1. Al2Ga2As3Sb in No. 160: DFT-r2SCAN E_form -0.4 eV atom⁻¹
2. Hg2GeTe4 in No. 82: DFT (LDA) (remark: doubtful: it includes the strain energy of another functional's geometry) E_form -0.1 eV atom⁻¹
3. CdAg2SiSeTe3 in No. 1, P1 atomic arrangement with 42% mixed pairs: PET-OMAD-S (machine-learned potential) E_form -0.1 eV atom⁻¹
4. Li3MoO3F3 in R3: TM (remark: doubtful: it includes the strain energy of another functional's geometry) E_form -2.6 eV atom⁻¹
5. Au3InSn2 in P4mm: rev-vdW-DF2 E_form -0.1 eV atom⁻¹
6. AlPt2Ti in No. 123: DFT-r2SCAN E_form -1.0 eV atom⁻¹
7. HgSbTe2 in No. 38: DFT-r2SCAN E_form 0.0 eV atom⁻¹
8. Ag3Ta in No. 129: DFT-PBEsol E_form 0.1 eV atom⁻¹
9. Ga3Al3Ag2Fe in No. 189: DFT-PBEsol E_form -0.1 eV atom⁻¹
10. TiAgF6 in Fm-3m: DFT-r2SCAN E_form -2.7 eV atom⁻¹
11. NiPt7Sn in Imm2: DFT-PBEsol E_form -0.2 eV atom⁻¹
12. Al6NiCo5 in No. 65: SOGGA11 (remark: doubtful: it includes the strain energy of another functional's geometry) E_form -0.6 eV atom⁻¹